DFT results

| Formula | Case | Functional | Remark | Result |
|---|---|---|---|---|
| freestanding (001)-oriented tetragonal HfO<sub>2</sub> (P42/nmc) thin film with a thickness of 8 cation layers | lattice allowed to relax in the film plane, areas evaluated as cut, nothing adsorbed, axes of the 3.6 × 3.6 × 5.2 Å cell | r2SCAN+rVV10 | not checked against measurements; the film left that phase as it relaxed, and what it became depends on the search | effective coordination number in cation layer 1 (counted from the surface, mean of both faces) 5.2; effective coordination number in cation layer 2 (counted from the surface, mean of both faces) 6.3; effective coordination number in cation layer 3 (counted from the surface, mean of both faces) 6.7; effective coordination number in cation layer 4 (counted from the surface, mean of both faces) 6.7 |
| vacuum-separated ZrO<sub>2</sub> (011) slab containing 8 cation planes and constructed from the antipolar orthorhombic structure (space group Pbca) | hkl in the 10.1 × 5.3 × 5.1 Å cell setting, 3 H<sub>2</sub>O/74 Å² adsorbed on each face | r2SCAN+rVV10 | not checked against measurements; sensitive to the arrangement of H | effective coordination number in cation layer 1 (counted from the face with the higher vacuum level) 5.7; effective coordination number in cation layer 2 (counted from the face with the higher vacuum level) 6.9; effective coordination number in cation layer 3 (counted from the face with the higher vacuum level) 6.8; effective coordination number in cation layer 4 (counted from the face with the higher vacuum level) 6.8; effective coordination number in cation layer 5 (counted from the face with the higher vacuum level) 6.8; effective coordination number in cation layer 6 (counted from the face with the higher vacuum level) 6.8 |
| a free-standing (101) film of 5 cation layers cut from tetragonal (P42/nmc) Hf0.5Zr0.5O2 | indexed on a 3.6 × 3.6 × 5.2 Å cell, Hf and Zr in alternate planes, with 4 × (O added as a peroxide) on each face per 45 Å² cell | r2SCAN+rVV10 | not checked against measurements; it may have no barrier to the lower form; only metastable | effective coordination number in cation layer 1 (counted from the face with the higher vacuum level) 7.2; effective coordination number in cation layer 2 (counted from the face with the higher vacuum level) 6.4; effective coordination number in cation layer 3 (counted from the face with the higher vacuum level) 6.4; effective coordination number in cation layer 4 (counted from the face with the higher vacuum level) 6.2; effective coordination number in cation layer 5 (counted from the face with the higher vacuum level) 7.5 |